crystal & case & theory & remark & shortest Al–Ni bond length [angstrom] & longest Al–Ni bond [angstrom] & minimum bond distance r_min(Al–Al) [angstrom] & longest Al-Al bond distance [angstrom] & distance from surface Al to the bonded S atom of the adsorbate [angstrom] \\
\hline
bare NiAl(110) & surface Al atom (bonded to 6 Ni and 3 Al, and to S of the adsorbate; 0.1 Å above the adsorbate-free surface's top heavy atom) beside intact adsorbed COS, coverage 1.08 per nm² & r2SCAN+rVV10 & at best metastable, as a reacted form is lower & 2.40 & 2.60 & 2.85 & 2.92 & 2.35 \\